Calculated properties

TM run on Ga1 N6 Sc5 (#8) (remark: doubtful) finished: electron effective mass = 0.90 m₀
r2SCAN run on Ca1 In2 O6 Ti1 (#146) finished: electron effective mass = 0.46 m₀
WC run on Cs2 Mg2 S4 Sr1 (#12) finished: electron effective mass = 0.28 m₀
TASK run on CuAgHgSiTe4 (I-4) (remark: doubtful) finished: electron effective mass = 0.07 m₀
rev-vdW-DF2 run on Cs2 F4 Sr1 (#139) finished: electron effective mass = 0.48 m₀
r2SCAN run on As1 Ga2 In4 P5 (#156) finished: electron effective mass = 0.08 m₀
PBEsol run on Br3 Cl1 Pd1 Tl2 (#38) finished: electron effective mass = 0.65 m₀
PBEsol run on ordered Mg0.5Cd0.5I (#194) finished: electron effective mass = 0.35 m₀